{"compound": "TiNiPd2", "space_group": "No. 63", "method": "DFT-r2SCAN", "r.m.s. velocity on the Fermi surface [10⁵ m/s]": 3.06, "ωp (E ∥ a) [eV]": 2.12, "Drude plasma frequency for E ∥ b [eV]": 1.93, "ωp (E ∥ c) [eV]": 2.36}